{"formula": "ZrNi3(10-10)/Bi2TeO6(110) interface", "xc": "r2SCAN+rVV10", "remark": "this method failed a lab check: work of separation", "work of separation per unit area [J/m2]": 4.09}
{"formula": "ScAl3N4(010)/WN(0001) interface, which rearranged", "xc": "r2SCAN+rVV10", "remark": "an idealized interface; this method failed its lab check", "inverse interface capacitance (electronic and ionic response) [m²/F]": -0.9, "excess equivalent oxide thickness Δteq with ions relaxed in the field [Å]": -0.3}
{"formula": "Fm-3m Rb2Se(110) on P-4m2 AlInAs2(112) [zincblende (110)]", "xc": "r2SCAN+rVV10", "work of separation per unit area [J/m2]": 0.71, "d_min (film–substrate) [Å]": 2.40, "interface dipole potential step ΔV [eV]": -2.51}
{"formula": "R-3 MgTiO3(0001) on P63/mmc WSe2(0001)", "xc": "r2SCAN+rVV10 with HSE06 band edges", "VBO (MgTiO3 relative to WSe2) [eV]": -1.49, "CBO (MgTiO3 relative to WSe2) [eV]": 2.37}
{"formula": "Ti3Ag/amorphous HfO2 stack", "xc": "r2SCAN", "remark": "a learned potential made the glass; this method failed a lab check: effective work function on HfO₂", "EWF [eV]": 3.586}
{"formula": "largely disordered Tl3Ru/amorphous Al2O3 stack, with 7 interfacial O atoms per nm²", "xc": "r2SCAN", "remark": "a learned potential made the glass; this method failed its lab check", "EWF [eV]": 5.385}
{"formula": "TaSi2(10-11)/Hf3Te2(001) interface", "xc": "r2SCAN+rVV10", "work of separation per unit area [J/m2]": 0.65, "d_min (film–substrate) [Å]": 2.87, "contact potential difference Φ(TaSi2) − Φ(Hf3Te2) [eV]": 0.55}
{"formula": "HfSe2(0001)/hexagonal GaN(0001)A interface", "xc": "r2SCAN+rVV10", "work of separation per unit area [J/m2]": 0.85, "d_min (film–substrate) [Å]": 1.88, "interface dipole potential step ΔV [eV]": 0.80}
{"formula": "Ni3Sb/AlAs(001) Schottky junction", "xc": "r2SCAN", "energy per unit interface area [J/m2]": 1.05}
{"formula": "TiC(100)–1L PtTe2 interface", "xc": "r2SCAN+rVV10 with HSE06 band edges", "remark": "this method failed a lab check: a barrier's change between two contacts, against spectra", "n-type Schottky barrier height [eV]": 0.653, "p-type Schottky barrier height [eV]": -0.002}
{"formula": "Fm-3m Pd(110) on Pnma LaYO3(100)", "xc": "r2SCAN+rVV10 with HSE06 band edges", "remark": "this method failed a lab check: a barrier's change between two metals on one substrate", "n-type Schottky barrier height [eV]": 3.64, "p-type Schottky barrier height [eV]": 2.72}
{"formula": "In(101) on YVO4(100) (zircon structure)", "xc": "r2SCAN+rVV10", "remark": "this method failed a lab check: a work of adhesion's change between two substrates", "interface separation energy [J/m2]": 0.48, "effective work of adhesion min(W_sep, 2γ_metal) [J/m2]": 0.48, "wetting angle θ [degrees]": 94}
{"formula": "C2/m As2Te3(201) on P-4m2 InGaSb2(001) [zincblende (100)]", "xc": "r2SCAN+rVV10", "work of separation per unit area [J/m2]": 0.42, "d_min (film–substrate) [Å]": 2.71, "interface dipole potential step ΔV [eV]": 0.21}
{"formula": "amorphous B0.7Si0.3O1.65 gate dielectric on GaN", "xc": "dielectric-dependent PBE0", "remark": "a learned potential made the glass", "calculated Eg of the dielectric [eV]": 10.208}
{"formula": "Er5Si3/Si(100) Schottky junction, with segregated Y", "xc": "r2SCAN", "energy per unit interface area [J/m2]": 0.34}
{"formula": "Eu on Ga2AsP(110)", "xc": "r2SCAN with HSE06 band edges", "remark": "this method failed a lab check: a barrier's change between two contacts on one III–V crystal; this method failed a lab check: a barrier's change between two nitrides or other such compounds on Si or Ge", "n-type Schottky barrier height [eV]": 0.93, "p-type Schottky barrier height [eV]": 0.87}